DFT results

r2SCAN predicts that Cu63Sb (Fm-3m) has a G-modulus of 54 GPa and a Young's modulus of elasticity of 147 GPa.